Simulation summary

Compound & System & Theory & Remark & Result \\
\hline
gaseous AsO & name: arsenic monoxide & binary-encounter-Bethe (BEB) theory on Hartree-Fock orbitals with an ωB97M-V threshold & not checked against measurements & maximum total EI cross section 4.80 Å²; electron energy E$_{max}$ at peak ionization cross section 72 eV \\
gaseous Zr(NH2)4 & name: tetraamidozirconium & binary-encounter-Bethe (BEB) theory on Hartree-Fock orbitals with an ωB97M-V threshold & not checked against measurements; Hartree-Fock's electronic state may differ from DFT's & maximum total EI cross section 15.2 Å²; electron energy E$_{max}$ at peak ionization cross section 76 eV \\
gaseous B(CF3)Cl2 & name: dichloro(trifluoromethyl)borane & binary-encounter-Bethe (BEB) theory on Hartree-Fock orbitals with an ωB97M-V threshold & not checked against measurements & maximum total EI cross section 10.9 Å²; electron energy E$_{max}$ at peak ionization cross section 93 eV \\
gaseous Nb(NtBu)(OH)3 & name: (tert-butylimido)trihydroxoniobium & binary-encounter-Bethe (BEB) theory on Hartree-Fock orbitals with an ωB97M-V threshold & not checked against measurements; Hartree-Fock's electronic state may differ from DFT's & maximum total EI cross section 21.4 Å²; electron energy E$_{max}$ at peak ionization cross section 83 eV \\
gaseous TeH(SH) & name: hydrido(sulfanyl)tellurium & binary-encounter-Bethe (BEB) theory on Hartree-Fock orbitals with an ωB97M-V threshold & not checked against measurements & maximum total EI cross section 9.71 Å²; electron energy E$_{max}$ at peak ionization cross section 56 eV \\
gaseous TeMe(CF3) & name: methyl(trifluoromethyl)tellurium & binary-encounter-Bethe (BEB) theory on Hartree-Fock orbitals with an ωB97M-V threshold & not checked against measurements & maximum total EI cross section 11.3 Å²; electron energy E$_{max}$ at peak ionization cross section 82 eV \\
gaseous NbMe3 & name: trimethylniobium & binary-encounter-Bethe (BEB) theory on Hartree-Fock orbitals with an ωB97M-V threshold & not checked against measurements; Hartree-Fock's electronic state may differ from DFT's & maximum total EI cross section 14.9 Å²; electron energy E$_{max}$ at peak ionization cross section 68 eV \\
gaseous SiBr4 & name: silicon tetrabromide & binary-encounter-Bethe (BEB) theory on Hartree-Fock orbitals with an ωB97M-V threshold & not checked against measurements & maximum total EI cross section 17.8 Å²; electron energy E$_{max}$ at peak ionization cross section 63 eV \\
gaseous Te(SH) & name: (sulfanyl)tellurium & binary-encounter-Bethe (BEB) theory on Hartree-Fock orbitals with an ωB97M-V threshold & not checked against measurements & maximum total EI cross section 9.40 Å²; electron energy E$_{max}$ at peak ionization cross section 54 eV \\
gaseous TiHCl2 & name: dichlorohydridotitanium & binary-encounter-Bethe (BEB) theory on Hartree-Fock orbitals with an ωB97M-V threshold & not checked against measurements; Hartree-Fock's electronic state may differ from DFT's & maximum total EI cross section 9.80 Å²; electron energy E$_{max}$ at peak ionization cross section 72 eV \\
gaseous RhCp2 & name: bis(cyclopentadienyl)rhodium & binary-encounter-Bethe (BEB) theory on Hartree-Fock orbitals with an ωB97M-V threshold & not checked against measurements; Hartree-Fock's electronic state may differ from DFT's & maximum total EI cross section 27.5 Å²; electron energy E$_{max}$ at peak ionization cross section 74 eV \\
gaseous Hdmae & name: 2-dimethylaminoethanol & binary-encounter-Bethe (BEB) theory on Hartree-Fock orbitals with an ωB97M-V threshold & - & maximum total EI cross section 14.2 Å² \\
gaseous RuO3F & name: fluorotrioxoruthenium & binary-encounter-Bethe (BEB) theory on Hartree-Fock orbitals with an ωB97M-V threshold & not checked against measurements; its ionization threshold is unsure; Hartree-Fock's electronic state may differ from DFT's & maximum total EI cross section 7.95 Å²; electron energy E$_{max}$ at peak ionization cross section 112 eV \\
gaseous NiOI & name: iodooxonickel & binary-encounter-Bethe (BEB) theory on Hartree-Fock orbitals with an ωB97M-V threshold & not checked against measurements; its ionization threshold is unsure; Hartree-Fock's electronic state may differ from DFT's & maximum total EI cross section 9.10 Å²; electron energy E$_{max}$ at peak ionization cross section 66 eV \\
gaseous TiCl3(OCH2CF3) & name: trichloro(2,2,2-trifluoroethoxo)titanium & binary-encounter-Bethe (BEB) theory on Hartree-Fock orbitals with an ωB97M-V threshold & not checked against measurements; Hartree-Fock's electronic state may differ from DFT's & maximum total EI cross section 18.5 Å²; electron energy E$_{max}$ at peak ionization cross section 89 eV \\
gaseous TiCp2Cl2 & name: dichlorobis(cyclopentadienyl)titanium & binary-encounter-Bethe (BEB) theory on Hartree-Fock orbitals with an ωB97M-V threshold & not checked against measurements; Hartree-Fock's electronic state may differ from DFT's & maximum total EI cross section 30.3 Å²; electron energy E$_{max}$ at peak ionization cross section 74 eV \\
gaseous Ta(SH)5 & name: pentakis(sulfanyl)tantalum & binary-encounter-Bethe (BEB) theory on Hartree-Fock orbitals with an ωB97M-V threshold & not checked against measurements; Hartree-Fock's electronic state may differ from DFT's & maximum total EI cross section 23.1 Å²; electron energy E$_{max}$ at peak ionization cross section 64 eV \\
gaseous WH6 & name: tungsten hexahydride & binary-encounter-Bethe (BEB) theory on Hartree-Fock orbitals with an ωB97M-V threshold & not checked against measurements; Hartree-Fock's electronic state may differ from DFT's & maximum total EI cross section 8.26 Å²; electron energy E$_{max}$ at peak ionization cross section 64 eV \\
gaseous IrBr2 & name: iridium dibromide & binary-encounter-Bethe (BEB) theory on Hartree-Fock orbitals with an ωB97M-V threshold & not checked against measurements; Hartree-Fock's electronic state may differ from DFT's & maximum total EI cross section 12.4 Å²; electron energy E$_{max}$ at peak ionization cross section 66 eV \\
gaseous Sc(SiH3)Cl2 & name: dichloro(silyl)scandium & binary-encounter-Bethe (BEB) theory on Hartree-Fock orbitals with an ωB97M-V threshold & not checked against measurements; Hartree-Fock's electronic state may differ from DFT's & maximum total EI cross section 14.0 Å²; electron energy E$_{max}$ at peak ionization cross section 65 eV \\
gaseous CH3CF3 & name: 1,1,1-trifluoroethane & binary-encounter-Bethe (BEB) theory on Hartree-Fock orbitals with an ωB97M-V threshold & - & maximum total EI cross section 6.77 Å² \\
gaseous InCl2(NEt2) & name: dichloro(diethylamido)indium & binary-encounter-Bethe (BEB) theory on Hartree-Fock orbitals with an ωB97M-V threshold & not checked against measurements & maximum total EI cross section 22.1 Å²; electron energy E$_{max}$ at peak ionization cross section 76 eV \\
gaseous IrF5 & name: iridium pentafluoride & binary-encounter-Bethe (BEB) theory on Hartree-Fock orbitals with an ωB97M-V threshold & not checked against measurements; its ionization threshold is unsure; Hartree-Fock's electronic state may differ from DFT's & maximum total EI cross section 8.30 Å²; electron energy E$_{max}$ at peak ionization cross section 126 eV \\
gaseous RuCp(dmpd) & name: (cyclopentadienyl)(2,4-dimethylpentadienyl)ruthenium & binary-encounter-Bethe (BEB) theory on Hartree-Fock orbitals with an ωB97M-V threshold & not checked against measurements; Hartree-Fock's electronic state may differ from DFT's & maximum total EI cross section 33.4 Å²; electron energy E$_{max}$ at peak ionization cross section 74 eV \\
gaseous ZrCl3(NH2) & name: amidotrichlorozirconium & binary-encounter-Bethe (BEB) theory on Hartree-Fock orbitals with an ωB97M-V threshold & not checked against measurements; Hartree-Fock's electronic state may differ from DFT's & maximum total EI cross section 15.1 Å²; electron energy E$_{max}$ at peak ionization cross section 74 eV \\
gaseous BCl2(OiPr) & name: dichloro(isopropoxy)borane & binary-encounter-Bethe (BEB) theory on Hartree-Fock orbitals with an ωB97M-V threshold & not checked against measurements & maximum total EI cross section 16.2 Å²; electron energy E$_{max}$ at peak ionization cross section 78 eV \\
gaseous GeFBr3 & name: tribromofluorogermane & binary-encounter-Bethe (BEB) theory on Hartree-Fock orbitals with an ωB97M-V threshold & not checked against measurements & maximum total EI cross section 14.1 Å²; electron energy E$_{max}$ at peak ionization cross section 70 eV \\
gaseous Sr(C5Me5)2 & name: bis(pentamethylcyclopentadienyl)strontium & binary-encounter-Bethe (BEB) theory on Hartree-Fock orbitals with an ωB97M-V threshold & not checked against measurements & maximum total EI cross section 52.3 Å²; electron energy E$_{max}$ at peak ionization cross section 71 eV \\
gaseous B(vinyl)2 & name: divinylboron & binary-encounter-Bethe (BEB) theory on Hartree-Fock orbitals with an ωB97M-V threshold & not checked against measurements & maximum total EI cross section 11.8 Å²; electron energy E$_{max}$ at peak ionization cross section 70 eV \\
gaseous RuCpH(CO)2 & name: dicarbonyl(cyclopentadienyl)hydridoruthenium & binary-encounter-Bethe (BEB) theory on Hartree-Fock orbitals with an ωB97M-V threshold & not checked against measurements; Hartree-Fock's electronic state may differ from DFT's & maximum total EI cross section 20.4 Å²; electron energy E$_{max}$ at peak ionization cross section 82 eV \\
gaseous NO3 & name: the neutral radical of the nitrato ligand & binary-encounter-Bethe (BEB) theory on Hartree-Fock orbitals with an ωB97M-V threshold & its ionization threshold is unsure & maximum total EI cross section 4.82 Å² \\
gaseous InMe(SiMe3) & name: methyl(trimethylsilyl)indium & binary-encounter-Bethe (BEB) theory on Hartree-Fock orbitals with an ωB97M-V threshold & not checked against measurements & maximum total EI cross section 19.9 Å²; electron energy E$_{max}$ at peak ionization cross section 68 eV \\